Calculated properties

[HSE06 hybrid DFT] CsInO2 (I-42d): calculated electronic band gap = 3.4 eV
[HSE06 hybrid DFT] Bi₂B₆O₉ (C2, No. 5): calculated electronic band gap = 1.1 eV
[r²SCAN+rVV10] Sn3O5 (Pmn21): calculated smallest direct band-gap energy Eg,dir = 2.02 eV
[r2SCAN meta-GGA] V₁₂Fe₅B₂ (Amm2, No. 38): E_form = -0.3 eV/atom
[r2SCAN meta-GGA] Au2Ga3Al (C2221): cell volume per atom = 18 Å^3/atom
[r2SCAN meta-GGA] AuInHfO₅ (P2₁, No. 4): E_form = -2.0 eV/atom
[r2SCAN meta-GGA] Ti2CrMn (Fm-3m): cell volume per atom = 14 Å^3/atom
[r²SCAN+rVV10] Sb₃Te₇ (I4/mmm, No. 139): calculated electronic band gap = 0.0 eV